Computed values

DFT-PBEsol run on otherwise H-terminated Si(001)-2×1, band of the antisymmetric Si-H stretch of SiH3 bonded to Ge (2 modes per cell) at the reacting site after the step SiH3CH3(g) → SiH3* + CH3* (at neighbouring atoms of two dimers in one row (bare Ge and bare Ge)), 2.4 nm² per periodic cell (remark: the product may have lower forms) finished: average bond length for the stretching mode = 1.500 Å
DFT-PBEsol run on (0001)-oriented β-Si₃N₄ with 6.0 NH₂ and 6.0 NH surface species per nm², band of the symmetric C-H stretch of CH3 bonded to O (one mode per cell) at the reacting site after the step N-H* + Hf(MeCp)2Me(OMe) → N-Hf(MeCp)2(OMe)* + CH4, 1.5 nm² per periodic cell (remark: the product may have lower forms) finished: average bond length for the stretching mode = 1.111 Å
r2SCAN+rVV10 run on α-cristobalite SiO2(101) with 4.9 single silanols per nm², band of the antisymmetric C-H stretch of CH3 bonded to N (the 3rd highest in wavenumber of 3 such; one mode per cell) at the reacting site after the step O-H* + Hf(NEtMe)4 → O-Hf(NEtMe)3* + HNEtMe, 1.6 nm² cell (remark: the product may have lower forms) finished: average bond length for the stretching mode = 1.102 Å, longitudinal Cartesian force constant between the bonded atoms = 27.1 eV/Å²
r2SCAN+rVV10 run on clean monoclinic HfO₂(1̄11) surface, band of the symmetric C-H stretch of CH3 bonded to N (one mode per cell) at the reacting site after the step SiMe3(NMe2) → SiMe3* + NMe2*, 1.3 nm² per periodic cell (remark: the product may have lower forms) finished: average bond length for the stretching mode = 1.101 Å, longitudinal Cartesian force constant between the bonded atoms = 27.5 eV/Å²
rev-vdW-DF2 run on hydroxylated (0001) surface of α-Al₂O₃ at OH coverages of 5.1 nm⁻² (terminal) and 5.1 nm⁻² (bridging), band of the Al-O stretch of OH bonded to Al (mixed with the motion of the slab's own bonds; 7 modes per cell), 1.4 nm² per periodic cell finished: average bond length for the stretching mode = 1.717 Å
DFT-PBEsol run on clean AlAs(110), band of the symmetric C-H stretch of CH3 bonded to C (3 modes per cell) at the reacting site after the step AsH2C(CH3)3(g) → AsHC(CH3)3* + H* (at two bonded surface atoms (bare Al and bare As)), 1.4 nm² cell (remark: the product may have lower forms) finished: average bond length for the stretching mode = 1.107 Å
rev-vdW-DF2 run on Ge(100)-(2×1), with one OH and one H on each dimer, and every OH on the same side of the row, band of the O-H stretch of OH bonded to Ge (3 modes per cell) at the reacting site before the step O-H* + Hf(NEtMe)4 → O-Hf(NEtMe)3* + HNEtMe, 1.3 nm² cell finished: average bond length for the stretching mode = 0.976 Å
DFT-PBEsol run on H-passivated Si₀.₅Ge₀.₅(100)-2×1 surface with one H atom per dimer atom, band of the Si-H stretch of SiH bonded to two Ge and Si (one mode per cell) at the reacting site before the step Si-H* + MoO2Cl2 → Si-MoO2Cl* + HCl, 1.2 nm² per periodic cell (remark: one random arrangement of the alloy) finished: average bond length for the stretching mode = 1.507 Å